DFT results

Compound  Method  Work of separation [J m-2]  Smallest cross-interface atomic separation [Å]  Interface dipole [eV]
Al4CO4 (010) (Cmc2_1)/WS2 (0001) (P6_3/mmc)  r2SCAN+rVV10  0.23  2.99  -0.07